r2SCAN meta-GGA run on tetragonal SnSr₂GeO₆ (I4/m, tetragonal) finished: volume = 12 Å³ per atom
r2SCAN meta-GGA run on orthorhombic GaGeP (Pmn2₁, orthorhombic) finished: volume = 21 Å³ per atom
r²SCAN, of the electrons alone, at long wavelengths run on triclinic Al₂BaTeBr₆ (P1, triclinic) finished: refractive index = 1.811, birefringence = 0.056
r²SCAN+rVV10, from the Fermi surface run on tetragonal SnIn₄CdLu₂ (I4/mmm, tetragonal) finished: mean plasma frequency = 5.33 eV
r²SCAN+rVV10, harmonic run on BaPtAs (P-6m2) finished: lowest optical phonon at Γ (negative if imaginary) by r2SCAN = 72 cm⁻¹, highest phonon at Γ without the LO shift by r2SCAN = 198 cm⁻¹, lowest phonon among the waves that double the cell (negative if imaginary) by r2SCAN = 49 cm⁻¹, most imaginary phonon (negative, or 0 if there is none) by r2SCAN = 0 cm⁻¹, top of the phonon spectrum by r2SCAN = 209 cm⁻¹, mean phonon frequency by r2SCAN = 103 cm⁻¹
r²SCAN+rVV10 run on orthorhombic BaI₃Br₃ (Fmm2, orthorhombic) finished: volume = 41 Å³ per atom
r2SCAN meta-GGA run on monoclinic Cu₂KRbH₄ (P2/c, monoclinic) finished: net moment = 0.0 μB per atom
r²SCAN+rVV10 run on Mo₆InS₈ Chevrel phase finished: width of the hyperbolic range of photon energy = 0.00 eV, chroma C* = 3, lightness L* = 71, redness a* = 3, yellowness b* = 0.00, least plasma energy over polarisations = 1.44 eV
r2SCAN meta-GGA run on Ag2PbBr4 (P4/mmm) (remark: without LO-TO splitting) finished: top optical phonon = 105 cm⁻¹
r²SCAN+D4 run on orthorhombic Hg₂AsBr (Pmma, orthorhombic) finished: net moment = 0.0 μB per atom
an independent-particle absorption spectrum (r²SCAN, shifted to HSE06's gap) run on orthorhombic ScCuBaSeS₂ (Cmcm, orthorhombic) finished: electronic permittivity by independent particles = 6.66, long-wave birefringence by independent particles = 0.171, long-wave refractive index by independent particles = 2.58, spread of the onset of absorption between polarisations = 0.80 eV, theoretical height of the onset of absorption above the band gap = 0.76 eV
HSE06 hybrid DFT run on trigonal HfLi₂Cl₆ (P3̄1m, trigonal) finished: theoretical band gap = 5.4 eV